Zr5Rh4Co in P4/mmm by PET-OMat-S (machine-learned potential) -> volume 17.5 Å³/atom
Ba2ZnAsSb in Cmc21, on the lattice of Sr2ZnAsSb by N12-SX -> theoretical smallest direct gap 1.063 eV
NiCo2Ir2ZnGa2 in P4mm by HISS (remark: doubtful) -> volume 12.9 Å³/atom
Cu2CdGeS2Se2 in C2 by DFT (r2SCAN) -> electron effective mass 0.08 m_e
Na2MnS2 in Ibam by DFT-PBEsol (remark: not the ground state) -> formation energy -0.85 eV/atom
Mn2Co3Ge in P63/mmc by BEEF-vdW -> density of states within about 0.4 eV of the Fermi level 1.058 states/eV per atom, spin polarisation near the Fermi level -47.17 %, largest spin moment on one atom 3.363 μB
C8H10FNO in P-1 by DFT (LDA) (remark: doubtful) -> hole mass (harmonic mean over directions) 8.486 m_e
MgZnSiO4 in Cm by hybrid DFT (HSE06) -> onset of strong absorption (10 per μm) 5.889 eV, reflectance at 589 nm 7.284 %, refractive index at 589 nm 1.739, extinction coefficient at 589 nm 0.000, refractive index at 193 nm 1.966, extinction coefficient at 193 nm 0.221
Hf4Se3Te5, free-standing 2D crystal, +0.75% in-plane biaxial strain by DFT (r2SCAN) -> theoretical band gap 0.27 eV
WAl in I41/amd by DFT-PBEsol -> volume 15.1 Å³/atom
Y2CrMoCSi2 in Cm by r2SCAN+rVV10 -> theoretical band gap 0.00 eV
VPt3 in I4/mmm, at the lattice parameters of VRu3 by DFT (r2SCAN) -> density of states within about 0.2 eV of the Fermi level 0.832 states/eV per atom, mean Fermi velocity 3.407 10⁵ m/s
HfSc2Pt2Ag3 in Amm2, under an applied pressure of 10 GPa by hybrid DFT (HSE06) -> volume 17.7 Å³/atom
TiSe2 in R-3m by MS-PBEl (remark: doubtful: it includes the strain energy of another functional's geometry) -> formation energy -1.13 eV/atom
Pt3TeSe3S2 in Cm, biaxial ε_∥ = -4.5%, (010) plane by DFT-PBEsol -> lattice constant a 11.43 Å, lattice constant b 3.827 Å, lattice constant c 7.891 Å, density 9.809 g/cm³, mean distance to the nearest neighbour 2.432 Å, shortest distance from Pt to its first shell of neighbours 2.363 Å
Nb2WCo4Ni in Pmmm by PET-OMat-S (machine-learned potential) (remark: without LO-TO splitting) -> highest zone-center phonon 243 cm-1
cotunnite HfO2, ε_biax = +3% in the (001) plane, all other strains zero by hybrid DFT (HSE06) -> theoretical smallest direct gap 4.959 eV [experiment: unstrained HfO2 (phase not stated): smallest direct gap 5.9 eV]
Sr2LaInTe4 in P2/m by PBEsol+D3 -> shear modulus (Hill average) 22.12 GPa, Young's modulus (Hill average) 55.79 GPa, Poisson's ratio (Hill average) 0.261, longitudinal speed of sound in a polycrystal 3.493 km/s, transverse speed of sound in a polycrystal 1.985 km/s, elastic Debye temperature 201.4 K
BaNiO3 in P63mc, biaxial ε_∥ = -1%, (10-10) plane by hybrid DFT (HSE06) -> theoretical smallest direct gap 3.012 eV
C10H12N2O8S2 in P-1 by HSE06+D3(BJ) -> theoretical smallest direct gap 5.159 eV
stannite Cu2CdSnS4 in I-42m, +1% uniaxial strain along [110] by DFT-PBEsol -> energy relative to the unstrained cell 0.488 meV/atom, uniaxial stress, positive in tension 0.777 GPa
C5H5NSe3 in P-1, at the lattice parameters of C5H5NTe3 by HISS -> theoretical smallest direct gap 2.021 eV
Ta4Nb5 in P-3m1 by hybrid DFT (HSE06) -> bulk modulus 192 GPa
WInO4 in P-3m1 by PET-OMat-S (machine-learned potential) -> lowest optical phonon at the zone centre (negative if imaginary) 20.84 cm⁻¹
NbAu in P4/mmm by DFT (r2SCAN) -> density 13.85 g/cm³, mean distance to the nearest neighbour 2.880 Å, lattice constant a 2.880 Å, lattice constant c 4.192 Å, mean distance from the Nb site to its 12 nearest neighbours 2.908 Å
Pb4HgS3Se2 in I4/mmm by DFT (r2SCAN) -> onset of strong absorption (10 per μm) 1.583 eV, reflectance at 589 nm 43.86 %, refractive index at 589 nm 4.581, extinction coefficient at 589 nm 1.222, refractive index at 193 nm 1.023, extinction coefficient at 193 nm 1.627
Ge2Te2Se in Cmc21 by hybrid DFT (HSE06) -> theoretical band gap 0.00 eV
Rh2O3(II)-type Fe2O3 in Pbcn, +1% uniaxial strain along [100], other dimensions held by hybrid DFT (HSE06) -> magnetic moment 2.00 μB/atom [experiment: unstrained Fe2O3 (γ (cubic, spinel type), Fd-3m): saturation moment per atom 0.478 μB (at saturation)]
HfV3O6 in R-3 by hybrid DFT (HSE06) -> lattice constant a 7.737 Å, lattice constant c 13.59 Å, density 6.042 g/cm³, mean distance to the nearest neighbour 1.900 Å, shortest distance from V to its first shell of neighbours 1.868 Å, longest distance from V to its first shell of neighbours 2.242 Å
CrPd2Zn6 in C2/m, at the lattice parameters of CrPd2Au6 by MS-PBEl -> density of states within about 0.2 eV of the Fermi level 0.367 states/eV per atom, spin polarisation near the Fermi level 9.48 %, largest spin moment on one atom 3.782 μB
Pt2SSe in P-4m2 by GAM -> volume 20.7 Å³/atom
CaLaIrPt in Amm2 by DFT-PBEsol -> volume 22.7 Å³/atom